Q: What does r2SCAN give for La₂Pt₃Si₄Tc in #115?
A: The platinum 5d occupation number per atom is 8.9, the Pt 5d-band center vs. EF (occupied states) is -4.34 eV, the silicon 3p occupation number per atom is 2.8 and the Si 3p-band center vs. EF (occupied states) is -3.79 eV.

Task: estimate the r2SCAN result for Nb₂Pd₉Sc in #139.
Answer: average QTAIM atomic volume of Sc 10.1 Å^3, average QTAIM atomic volume of Nb 12.8 Å^3 and average QTAIM atomic volume of Pd 16.7 Å^3

Task: estimate the r2SCAN result for AsCrFeO₃Sr₂ in #129.
Answer: stiffness matrix element C11 205 GPa, stiffness matrix element C12 69.6 GPa, stiffness matrix element C13 55.0 GPa, stiffness matrix element C33 127 GPa, stiffness matrix element C44 62.0 GPa and stiffness matrix element C66 81.2 GPa

Q: What does r2SCAN give for CaInZn₁₀ in #47?
A: The main component Vzz of the EFG tensor at Ca is -0.59 ×10²¹ V/m², the η of the EFG at Ca is 0.87, the magnitude of the Ca quadrupole coupling constant is 0.584 MHz, the max. NQR freq. (Ca) is 0.115 MHz, the main component Vzz of the EFG tensor at In is 6.79 ×10²¹ V/m² and the η of the EFG at In is 0.62.